Calculated properties

SrYPd4 (space group F-43m, cubic) by r2SCAN -> interband ε2 (3 eV) 13, interband ε2 (5 eV) 5.5
Rb3AcNp2O9 (space group P-3m1, trigonal) by HSE06 -> calculated least direct gap 3.61 eV
V3IBr7 (space group Cm, monoclinic) by r2SCAN+U+rVV10 shifted to the HSE06 gap -> refractive index at 589 nm (at 26° from a) 2.03, refractive index at 589 nm (along b) 2.10, refractive index at 589 nm (at 26° from c) 2.27
Cr3Pd2 (space group C2/m) by r2SCAN -> volume 14.4 Å³/atom
Ba2Pd2Si (space group Fdd2) by r2SCAN -> interband ε2 (0.5 eV) 27, interband ε2 (0.75 eV) 27, interband ε2 (1 eV) 29, interband ε2 (1.25 eV) 31, interband ε2 (1.5 eV) 26, interband ε2 (2 eV) 16
Gd2Cu(SeO3)4 (space group P2_1/c, monoclinic) by r2SCAN shifted to the HSE06 gap -> refractive index at long wavelengths 1.86, electronic permittivity 3.48, refractive index at 589 nm 1.90, birefringence at long wavelengths 0.067, birefringence at 589 nm 0.073, Abbe number 38
ordered Rb0.5Na0.5Hg2 (space group P6/mmm, hexagonal) by r2SCAN -> absorption of a small sphere in water (400 to 700 nm) 19 μm²/μm³, absorption of a small sphere in water (700 to 1350 nm) 10 μm²/μm³
FrCuThTe3 (space group Cmcm, orthorhombic) by r2SCAN+rVV10 -> mean Bader basin volume (Fr) 43.6 Å³, mean Bader basin volume (Cu) 17.0 Å³, mean Bader basin volume (Th) 23.3 Å³, mean Bader basin volume (Te) 45.7 Å³
Ba6Nd2Ti4O17 (space group P6_3/mmc, hexagonal) by r2SCAN -> electron density of states mass 3.9 m_e, effective density of conduction states at 300 K 1.9e+20 per cm³, distance to the next conduction band 0.00 eV, hole mass 2.6 m_e, hole density of states mass 2.7 m_e, effective density of valence states at 300 K 1.1e+20 per cm³
cubic TiS2 (space group Fd-3m) by r2SCAN -> permittivity at 633 nm (ε1) 1.7, permittivity at 633 nm (ε2) 18
Ti3Mn4Al (space group P4/mmm, tetragonal) by r2SCAN -> plasma frequency 3.75 eV, rms Fermi velocity 3.04 ×10⁵ m/s, resistivity times mean free path 11.6 ×10⁻¹⁶ Ω m², lowest plasma frequency 0.80 eV, highest plasma frequency 4.56 eV, resistivity times mean free path along best axis 7.95 ×10⁻¹⁶ Ω m²
Cs2SrCoF6 (space group Fm-3m, cubic) by HSE06 -> calculated least direct gap 5.19 eV
CsNaTiBr6 (space group P312, trigonal) by r2SCAN+SOC -> valence spin splitting 1 meV, conduction spin splitting 0.00 meV
Zr2Co2Ir2ZnIn (space group P-4m2, tetragonal) by r2SCAN -> largest spin moment within a sphere 1.46 μB, mean spin splitting in the top 1 eV of filled states 0.053 eV, mean spin splitting in the bottom 1 eV of empty states 0.11 eV, largest spin polarisation of a current 7 %, best other order less best altermagnet 1.6 meV per magnetic atom
FrAgCu2Se2 (space group C2/m, monoclinic) by r2SCAN+rVV10 -> distance to the next valence band 0.10 eV
YMg5Pd (space group Cmcm, orthorhombic) by r2SCAN -> plasma frequency 4.19 eV, rms Fermi velocity 6.38 ×10⁵ m/s, resistivity times mean free path 18.9 ×10⁻¹⁶ Ω m², lowest plasma frequency 3.19 eV, highest plasma frequency 5.56 eV, resistivity times mean free path along best axis 11.2 ×10⁻¹⁶ Ω m²
C12H12ClCuN4O4S4 (space group P-1, triclinic) by r2SCAN+rVV10 shifted to the HSE06 gap -> refractive index at long wavelengths 1.91, electronic permittivity 3.66, refractive index at 589 nm 2.01, birefringence at long wavelengths 0.198, birefringence at 589 nm 0.293, Abbe number 10
BaPt(AsO4)2 (space group C2/m) by r2SCAN -> electron mass (along b) 0.71 m_e, electron mass (at 3° from [10−1]) 3.5 m_e
HfTi2AgN (space group P4/mmm) by r2SCAN -> mean spins with what they induce (Ti) 0.53 μB
KSnPS4 (space group P2_1/c, monoclinic) by r2SCAN -> electron density of states mass 0.91 m_e, effective density of conduction states at 300 K 2.2e+19 per cm³, distance to the next conduction band 0.26 eV, hole mass 1.8 m_e, hole density of states mass 3.0 m_e, effective density of valence states at 300 K 1.3e+20 per cm³
Fe3V2W(PO4)6 (space group R3, rhombohedral) by HSE06 -> calculated least direct gap 1.61 eV
TmRu2Si2 (space group I4/mmm, tetragonal) by r2SCAN -> electrons per atom (filled shells, Tm 5d) 1.9, band centre from the Fermi level (filled shells, Tm 5d) -2.89 eV, electrons per atom (filled shells, Ru 4d) 7.6, band centre from the Fermi level (filled shells, Ru 4d) -2.52 eV, electrons per atom (filled shells, Si 3p) 2.8, band centre from the Fermi level (filled shells, Si 3p) -3.66 eV
Ba6RhP2 (space group C2/m, monoclinic) by r2SCAN+rVV10 -> mean Bader basin volume (Ba) 48.5 Å³, mean Bader basin volume (Rh) 43.6 Å³, mean Bader basin volume (P) 43.8 Å³
V4FeIr5 (space group P4/mmm, tetragonal) by r2SCAN -> volume 13.7 Å³/atom